First-principles data

harmonic transition-state theory on optB88-vdW//rev-vdW-DF2 predicts that SiFCH3* → SiCH3* + F* on the Si/Ti-terminated C54-TiSi2(131) surface (lattice parameters a < b < c) (remark: the same calculation in rev-vdW-DF2 missed its lab check on barriers; no saddle, as the path falls straight to the products; a reactant or product has no intact minimum) has a lg(k_rev/s⁻¹) at 300 °C, site-normalised, unit coverages of 7.7. r2SCAN+rVV10 gives a gain peak (mostly the antisymmetric Si-H stretch of SiH2 bonded to two O) in the infrared difference spectrum (after less before, reacting groups only, field normal to the surface, 20 cm-1 line width) of the step O-SiH3* + H2O → O-SiH2(OH)* + H2 (earlier: SiH3(NiPr2) binds at O-H and loses NiPr2 as HNiPr2) on amorphous InGaZnO4 with 6.9 OH per nm² (1.2 nm² cell) (remark: such values missed their lab check in r2SCAN+rVV10; one small patch, and a learned potential made the glass; the product may have lower forms) a harmonic vibrational frequency of 2117 cm-1. BEEF-vdW on rev-vdW-DF2 geometries gives an ordered monolayer of the silanetriol C4H12O3Si (O-H* + R-Si(OH)3 → O-Si(OH)2R* + H2O, R = butyl) on Si(111), with one OH on each top Si atom (molecular coverage 3.13 nm⁻², 2 per periodic cell) (remark: not checked against measurements; the silanes aren't cross-linked) a ΔE_rxn per molecule (vs uncoated surface + gas, negative if favourable) of -0.87 eV. optB88-vdW//rev-vdW-DF2 predicts that the conversion of cyclo[C(CH3)CH2CH2CH2CH]* to cyclo[C(CH3)CH2CH2CHCH]* plus H* on the (210)-oriented, Si-terminated HfSi slab (axes b < c < a) (remark: the same calculation in rev-vdW-DF2 missed its lab check) has an activation energy from the adsorbed reactant of 0.96 eV and an apparent activation barrier, referenced to the gas-phase reactant of -0.05 eV. harmonic transition-state theory on rev-vdW-DF2 predicts that the reaction Hf(Cp)* → Hf(cyclo[CCHCHCHCH])* + H* on Hf/N-terminated HfN(100) (remark: this method missed its lab check on barriers) has a 200 °C forward rate constant, log10(k/s⁻¹) of 1.4, a 300 °C forward rate constant, log10(k/s⁻¹) of 3.3, a 400 °C forward rate constant, log10(k/s⁻¹) of 4.7 and a lg(k_rev/s⁻¹) at 300 °C, site-normalised, unit coverages of 2.0. LAK on r2SCAN+rVV10 geometries predicts that 2H-MoTe2 (P63/mmc) with a substitutional Zr_Mo density of 5.4×10²⁰ cm⁻³ (4.17% of the Mo sublattice) (bulk, neutral dopants in a periodic supercell, pristine r2SCAN+rVV10 lattice constants, C2v site symmetry, SOC neglected) (remark: not checked against measurements; another form is close in energy, and other methods may prefer it) has a change in energy on doping of the lowest component of the split majority-spin conduction band edge of -0.274 eV, a share of spectral weight held by the lowest level resulting from the splitting of the majority-spin CBM of 12 %, a dopant-induced energy shift of the second-lowest level arising from conduction-band-edge splitting in the majority-spin channel of -0.011 eV, a SW of the second-lowest conduction-band-edge sublevel, majority spin of 28 %, a shift on doping of the third-lowest level of the split conduction band edge (majority spin) of 0.052 eV and a spectral weight of the third-lowest level into which the conduction band edge splits, majority spin of 49 %. r2SCAN+rVV10//rev-vdW-DF2 gives Al(CH3)2F(ads) → Al(CH3)2(ads) + F(ads) on Al-terminated NiAl(100) (remark: this method puts whole depositions too far uphill) a ΔE_rxn (species adsorbed separately) of -0.27 eV. r2SCAN on HSE06 geometries gives Cu_i-Si_Hf in baddeleyite-type HfO2 (charge 0, spin 1/2, about C1 symmetry, nucleus: O with 1 Cu at 2.08 Å and 3 Hf at 2.11 to 2.17 Å, 2.08 Å from the atom with the most spin) an integrated spin magnetization in the atom's Voronoi volume of 0.054 electrons. r2SCAN-D4/SMD//B3LYP-D4 gives neutral Si–O bond hydrolysis in Si(OH)2F–OSi(OH)3 (SiO2 cluster model) in water (no further explicit solvent waters, etchant at 1 M, associative pathway) (remark: this method missed its lab check) a G_rel of the reactant complex (RC) at 25 °C, with the infinitely separated reactants set to zero of -0.7 kJ mol⁻¹, a ΔG_TS1 relative to the sum of the isolated reactants (Si–O bond making, T = 25 °C) of 40.8 kJ mol⁻¹, a free energy of the adduct intermediate relative to the isolated reactants at 25 °C of 36.5 kJ mol⁻¹, a Gibbs free energy of TS2 (Si–O bond cleavage with H transfer) relative to the separated reactants at 25 °C of 121.0 kJ mol⁻¹ and a ΔG(separated reactants → product complex) at 25 °C of 24.5 kJ mol⁻¹. r2SCAN+rVV10 gives the reaction Al(CH3)3(g) + H* → Al(CH3)2* + CH4(g) (exchange with a surface group; the molecule's C atom bonds to the surface group's H atom, and the rest of the molecule stays on the surface) at a surface In atom on H-terminated InN(0001) (H coverage of 3/4 monolayer, surface supercell of 1.30 nm²) (remark: not checked against measurements; a carrier lies partly on the slab's underside; the barrier may be largely the molecule's release from another site) an activation barrier from the adsorbed state of 1.14 eV and a TS energy vs. separated reactants of -0.07 eV. LAK on r2SCAN geometries gives an O atom (neighbours Zn at 1.98 Å (which has 4 O), In at 2.12 Å (5 O), In at 2.21 Å (4 O); 3.75 Å from the defect) at an O vacancy holding one H (charge -1; as H on metal; the missing O was bonded to 3 In and 1 Zn; nearest metals In at 2.2 Å, In at 2.2 Å, Zn at 2.3 Å, In at 2.3 Å and In at 3.1 Å) in a-In-Zn-O (cation ratio In:Zn = 1:2) (remark: such values missed their lab check; a learned potential made the glass; it may ionize in a larger cell; metals trap two of the electrons, and in HSE06 such forms are almost never as stable as charge +1; the sign means little, as η is near 1) a ¹⁷O NMR quadrupolar coupling parameter C_Q of 4.01 MHz and an electric field gradient asymmetry parameter of 0.80. r2SCAN meta-GGA predicts that an In atom (with a share of the trapped electrons; neighbours O at 2.13, 2.17, 2.24 and 2.40 Å; nearest metal Ga at 2.99 Å; 4.08 Å from the defect) at interstitial H (charge -1; as a hydroxyl; nearest metals In at 2.4 Å, In at 2.5 Å, In at 2.5 Å, In at 2.9 Å and Ga at 3.2 Å) in a-In-Ga-O (cation ratio In:Ga = 2:1) (remark: such values missed their lab check, which had only other elements; a learned potential made the glass; it may ionize in a larger cell; metals trap two of the electrons, and in HSE06 such forms are almost never as stable as charge +1; includes a lasting rearrangement of the glass) has a ¹¹⁵In C_Q of -238 MHz and an electric field gradient asymmetry parameter of 0.75.